Simulation summary

* CaCl2-type TiO2, vanadium substituting for Ti, -1.2% (100) epitaxial strain, dopant fraction 1/8: mBJ (remark: doubtful) calculated widest gap in the density of states around EF 1.646 eV; vs experimental value: undoped TiO2 (anatase, I41/amd): band gap 3.25 eV
* tetragonal Ba3Hf2SnO9 (P4/mmm), Sr substituting for Ba (Sr_Ba) (site 2 of 2), 1 out of 6: HSE06@PBE calculated widest gap in the density of states around EF 4.437 eV, calculated HOMO-LUMO energy gap ΔEHL 4.437 eV
* monoclinic ordered MoS0.75Te1.25 (Pm): HSE06 calculated widest gap in the density of states around EF 0.973 eV, calculated HOMO-LUMO energy gap ΔEHL 0.973 eV
* perovskite KMgF3 (Pm-3m), neutral K vacancy, 40-atom cell: r2SCAN calculated widest gap in the density of states around EF 8.313 eV, calculated HOMO-LUMO energy gap ΔEHL 0.000 eV
* monoclinic GeSiN2O (P21), neutral N vacancy (V_N) (next to 1 Ge and 2 Si), periodic cell with 30 atoms: HSE06@PBE calculated widest gap in the density of states around EF 2.002 eV, calculated HOMO-LUMO energy gap ΔEHL 1.330 eV, total spin moment per cell 1 μ_B, highest spin moment of any atom 0.139 μ_B
* trigonal ZrSn2S5Se (P3m1): PBE0 calculated widest gap in the density of states around EF 2.145 eV, calculated HOMO-LUMO energy gap ΔEHL 2.145 eV
* Cs2Rb2Cl3Br (Pmm2), neutral Rb interstitial, under +0.8% of biaxial strain in the (100) plane ({110} on the underlying tetragonal axes), 32-atom cell: PBE (remark: doubtful: the moment doesn't fit the electron count, so bands are partly filled on this k-mesh) calculated widest gap in the density of states around EF 4.298 eV, calculated HOMO-LUMO energy gap ΔEHL 0.000 eV
* PdSeO4 (C2/c), Ag substituting for Pd, 25% Ag: PBE calculated widest gap in the density of states around EF 1.090 eV, calculated HOMO-LUMO energy gap ΔEHL 0.194 eV
* monoclinic ordered Sn0.125Si0.875C (Cm): r2SCAN calculated widest gap in the density of states around EF 1.969 eV, calculated HOMO-LUMO energy gap ΔEHL 1.969 eV
* trigonal Rb3As5O9 (P31m), Sn substituting for As (Sn_As) (site 1 of 2), 1 out of 10: PBEsol calculated widest gap in the density of states around EF 2.676 eV, calculated HOMO-LUMO energy gap ΔEHL 0.000 eV
* rhombohedral ordered TiPtGe0.5Si0.5 (R3m): r2SCAN calculated widest gap in the density of states around EF 1.093 eV, calculated HOMO-LUMO energy gap ΔEHL 1.093 eV
* R-phase BiFeO3: PBE+U calculated widest gap in the density of states around EF 2.250 eV, calculated HOMO-LUMO energy gap ΔEHL 2.250 eV
* zinc-blende Si0.5Ge0.5: r2SCAN calculated widest gap in the density of states around EF 0.768 eV, calculated HOMO-LUMO energy gap ΔEHL 0.768 eV; vs experimental value: Si0.5Ge0.5 (alloy, amorphous): optical gap 1.43 eV (film, hydrogenated a-Si,Ge:H, about 50 at.% Ge, magnetron sputtered, Tauc plot)
* hexagonal CsVBr3 (P63/mmc), neutral vanadium vacancy (Vac_V), periodic cell with 30 atoms: PBEsol (remark: not the ground state; doubtful) calculated widest gap in the density of states around EF 0.256 eV
* monoclinic InGa3Al2N6 (Cm): HSE06@PBE calculated widest gap in the density of states around EF 2.850 eV, calculated HOMO-LUMO energy gap ΔEHL 2.850 eV
* trigonal In2AlP2As (P3m1), neutral In vacancy (V_In) (next to 1 As and 3 P), periodic cell with 24 atoms: r2SCAN0 (remark: doubtful) calculated widest gap in the density of states around EF 1.110 eV, total spin moment per cell 1 μ_B, highest spin moment of any atom 0.168 μ_B
* BaZrP2O8 (P-3m1): PBEsol calculated widest gap in the density of states around EF 3.971 eV, calculated HOMO-LUMO energy gap ΔEHL 3.971 eV
* trigonal InGa2Se3 (P3m1): PBE+D3(BJ) calculated widest gap in the density of states around EF 0.487 eV, calculated HOMO-LUMO energy gap ΔEHL 0.487 eV
* TaNbAs2O10 (Pm), neutral O vacancy (site 2 of 10), 28-atom cell: HSE06 calculated widest gap in the density of states around EF 3.555 eV, calculated HOMO-LUMO energy gap ΔEHL 3.555 eV
* tetragonal ordered Si0.5Ge2.5N4 (I-4): r2SCAN calculated widest gap in the density of states around EF 2.735 eV, calculated HOMO-LUMO energy gap ΔEHL 2.735 eV
* monoclinic ordered Hf0.5Zr0.5GeO4 (C2): HSE06@PBE calculated widest gap in the density of states around EF 6.091 eV, calculated HOMO-LUMO energy gap ΔEHL 6.091 eV
* WMo3S6Se2 (Pmm2), neutral S vacancy (next to 1 Mo and 2 W), 24-atom cell: HSE06@PBE calculated widest gap in the density of states around EF 0.765 eV, calculated HOMO-LUMO energy gap ΔEHL 0.765 eV
* monoclinic ordered In0.4Ga0.4Al0.2P (Cm): r2SCAN calculated widest gap in the density of states around EF 1.840 eV, calculated HOMO-LUMO energy gap ΔEHL 1.840 eV
* rhombohedral MgPbSSe (R3m), Cl substituting for Se (Cl_Se), 25% Cl-doped: PBEsol calculated widest gap in the density of states around EF 0.215 eV, calculated HOMO-LUMO energy gap ΔEHL 0.000 eV
* K2ZrO3 (Pnma): HSE06@PBE calculated widest gap in the density of states around EF 5.344 eV, calculated HOMO-LUMO energy gap ΔEHL 5.344 eV
* BiSb5S4Te5 (P1): r2SCAN+D3(BJ) calculated widest gap in the density of states around EF 0.502 eV, calculated HOMO-LUMO energy gap ΔEHL 0.502 eV
* tetragonal TiSi2C3 (I-4m2), neutral C-on-Si antisite defect (C_Si), periodic cell with 54 atoms: HSE03 calculated widest gap in the density of states around EF 1.397 eV, calculated HOMO-LUMO energy gap ΔEHL 1.397 eV
* monoclinic BiPO5 (Cc), Ge substituting for Bi (Ge_Bi), 1 out of 6: HSE03 calculated widest gap in the density of states around EF 2.190 eV, calculated HOMO-LUMO energy gap ΔEHL 0.866 eV, total spin moment per cell 1 μ_B, highest spin moment of any atom 0.127 μ_B
* cubic Mg4ZrN4 (P-43m): B3LYP calculated widest gap in the density of states around EF 4.158 eV, calculated HOMO-LUMO energy gap ΔEHL 4.158 eV
* tetragonal ScGe2NbO8 (I-4), neutral Nb-on-Ge antisite defect (Nb_Ge) (site 2 of 2), periodic cell with 24 atoms: PBEsol (remark: doubtful) calculated widest gap in the density of states around EF 2.788 eV
* BiNbO4 (P2/c), Ta substituting for Nb, 1 in 4: HSE06@PBE calculated widest gap in the density of states around EF 3.735 eV, calculated HOMO-LUMO energy gap ΔEHL 3.735 eV; vs experimental value: undoped BiNbO4 (phase not stated): band gap 2.6 eV
* rhombohedral ordered Na0.5Li0.5NbO3 (R3), neutral Na-on-Li antisite defect (Na_Li), periodic cell with 40 atoms: PBE0@PBE calculated widest gap in the density of states around EF 5.744 eV, calculated HOMO-LUMO energy gap ΔEHL 5.744 eV